{"compound": "rock-salt magnesia", "system": "(1 0 0) surface", "method": "the study of adsorption in HSE06+D4 (starting from r2SCAN's structures)", "energy of adsorption of H2O from the D4-corrected HSE06 hybrid functional [eV]": -0.57}
{"compound": "LuCuI4", "space_group": "Pc", "method": "HSE06", "ΔHf [eV/atom]": -1.11}
{"compound": "Zn2Sn5P8", "space_group": "No. 111", "method": "DD-RSH-CAM with spin-orbit coupling", "calculated band gap [eV]": 1.34}
{"compound": "Mn32Co31", "space_group": "No. 229", "method": "r2SCAN", "largest atomic magnetic moment [Bohr magnetons]": 3.17, "magnetization [T]": 2.04, "absolute spin polarisation at the Fermi level [%]": 75, "FM stabilisation energy against the most favourable competing order [meV per magnetic atom]": 39}
{"compound": "Mg2Sn3O8", "space_group": "P63mc", "method": "derived from HSE06, and from the study of self-trapping (r2SCAN, with the carrier's self-interaction removed), with any spin-orbit correction", "calculated band gap (including any spin-orbit correction) minus the self-trapped hole level depth [eV]": 2.00}
{"compound": "Cd23PtSe24", "space_group": "No. 8", "system": "(2 0 -1) surface", "method": "r2SCAN", "remark": "perhaps lowered by a distortion", "specific surface energy [J m⁻²]": 0.40}
{"compound": "Nb7V8AsO32", "space_group": "No. 1", "method": "r2SCAN+U", "remark": "the magnetic order is undecided", "net magnetic moment μ [μB/atom]": 0.17}
{"compound": "Mg26O25", "space_group": "No. 148", "method": "r2SCAN", "Wulff shape elongation": 1, "flatness of the Wulff construction": 1, "surface area fraction of the dominant form on the equilibrium crystal shape [%]": 100, "average surface energy γ_avg of the Wulff particle [J m⁻²]": 1.04, "formation energy at a particle size of 5 nm [eV/atom]": -2.794, "degree of sphericity of the equilibrium crystal habit": 0.81}
{"compound": "CaHfN2", "space_group": "I41/amd", "method": "r2SCAN", "net magnetic moment μ [μB/atom]": 0.00}
{"compound": "Pd8Zr33N30", "space_group": "No. 139", "method": "r2SCAN", "calculated band gap [eV]": 0.00}
{"compound": "Mn3Rh4PdAgIn3", "space_group": "I-4m2", "method": "r2SCAN", "remark": "the magnetic order is undecided", "net magnetic moment μ [μB/atom]": 0.00}
{"compound": "rock-salt MgSe", "space_group": "Fm-3m", "method": "DD-r2SCANH with spin-orbit coupling", "calculated band gap [eV]": 3.24, "measured": "MgSe (zincblende, F-43m): band gap 4.0 eV"}
{"compound": "PbCu16Cd8Si7Te8S24", "space_group": "Cm", "system": "(111) surface", "method": "r2SCAN", "remark": "may be polar", "specific surface energy [J m⁻²]": 0.46}
{"compound": "NaLi3TiO4", "space_group": "No. 88", "method": "r2SCAN+rVV10", "average volume per atom [A^3/atom]": 10.9}
{"compound": "Ni2PtGa3", "space_group": "No. 19", "system": "(0 1 3) surface, NM calculation", "method": "r2SCAN", "specific surface energy [J m⁻²]": 1.56}
{"compound": "AgF3", "space_group": "C2/c", "method": "HSE06", "calculated band gap [eV]": 1.90}
{"compound": "CdBe4Te5", "space_group": "No. 119", "method": "r2SCAN", "ΔHf [eV/atom]": -0.45}
{"compound": "In15IrO24", "space_group": "No. 5", "method": "HSE06", "calculated direct band gap [eV]": 0.68, "density [g/cm3]": 7.39, "energy above the lowest-energy combination of other phases [meV/atom]": 28}
{"compound": "Sc3SeS", "space_group": "No. 129", "method": "r2SCAN+D4", "modulus of rigidity [GPa]": 53, "elastic modulus [GPa]": 131}
{"compound": "Li4Sr4Sb3As", "space_group": "No. 194", "method": "the study of doping limits (r2SCAN, against HSE06's band edges)", "n-type Fermi-level pinning position below the conduction band edge [eV]": -0.17}
{"compound": "AgCuAl2S4", "space_group": "No. 121", "method": "r2SCANh", "calculated direct band gap [eV]": 2.55, "calculated band gap in the presence of spin-orbit coupling [eV]": 2.53, "density [g/cm3]": 3.72, "energy above the lowest-energy combination of other phases [meV/atom]": 40}
{"compound": "LiAgF6", "space_group": "P-31c", "method": "r2SCAN+rVV10", "modulus of rigidity [GPa]": 8, "elastic modulus [GPa]": 22}
{"compound": "ScGa3Al2", "space_group": "No. 123", "system": "(1 0 0) surface", "method": "r2SCAN", "specific surface energy [J m⁻²]": 0.95}
{"compound": "WNiP8", "space_group": "No. 163", "method": "r2SCAN", "bulk modulus B0 [GPa]": 153}
{"compound": "Rb7Er6IrS14", "space_group": "R-3", "method": "r2SCAN", "modulus of rigidity [GPa]": 29, "elastic modulus [GPa]": 74}
{"compound": "K4Na4Tl3InAl4F24", "space_group": "No. 111", "method": "HSE06", "calculated band gap [eV]": 5.55}
{"compound": "ScIn2GaO6", "space_group": "Pna21", "method": "r2SCAN", "average volume per atom [A^3/atom]": 12.4}
{"compound": "Ti3Cu2ZnGa6", "space_group": "P4/mmm", "method": "r2SCAN+rVV10", "modulus of rigidity [GPa]": 80, "elastic modulus [GPa]": 199}
{"compound": "NaSr2O(PO4)", "space_group": "No. 140", "method": "r2SCAN", "average volume per atom [A^3/atom]": 14.1}
{"compound": "BiO(HCO3)", "space_group": "P21/c", "method": "r2SCAN+rVV10", "density [g/cm3]": 6.28, "energy above the lowest-energy combination of other phases [meV/atom]": 12, "cohesive energy Ec [eV/atom]": 4.82}
{"compound": "LiBa4Ni", "space_group": "F-43m", "method": "r2SCAN", "ΔHf [eV/atom]": 0.06}
{"compound": "CoTe3", "space_group": "Pnnm", "method": "r2SCAN+rVV10", "net magnetic moment μ [μB/atom]": 0.00}